{"compound": "Li2BaI4", "space_group": "P-42m, No. 111", "method": "PBE", "softest optical mode frequency at q = 0 (negative if unstable) [cm^-1]": 23.76}
{"compound": "CsSnI2Br", "space_group": "P4/mmm, No. 123", "system": "(001)-plane biaxial strain: +0.8%", "method": "revPBE", "softest optical mode frequency at q = 0 (negative if unstable) [cm^-1]": -57.48}
{"compound": "AgBSn", "space_group": "P63/mmc", "method": "PET-OMAD-S (machine-learned potential)", "softest optical mode frequency at q = 0 (negative if unstable) [cm^-1]": -66.78}
{"compound": "rock-salt AlN", "system": "(111)-plane biaxial strain: -0.8%", "method": "r2SCAN", "softest optical mode frequency at q = 0 (negative if unstable) [cm^-1]": 492.1}
{"compound": "InAl2BP4", "space_group": "P3m1", "system": "+1.5% uniaxial strain along [0001], other dimensions held", "method": "PET-OMAD-S (machine-learned potential)", "softest optical mode frequency at q = 0 (negative if unstable) [cm^-1]": 53.66}
{"compound": "Sb2Te3", "space_group": "R-3m, No. 166", "system": "+2% biaxial strain in (0001), no Poisson relaxation", "method": "optB88-vdW", "softest optical mode frequency at q = 0 (negative if unstable) [cm^-1]": 21.60}
{"compound": "Cd5Zn3SSe7", "space_group": "R3m, No. 160", "method": "PET-OMat-S (machine-learned potential)", "softest optical mode frequency at q = 0 (negative if unstable) [cm^-1]": 19.13}
{"compound": "ReNiAs", "space_group": "F-43m, No. 216", "method": "PBEsol", "remark": "doubtful: differences from other cells or methods may come from unequal k-meshes, smearings or other settings", "softest optical mode frequency at q = 0 (negative if unstable) [cm^-1]": 118.2}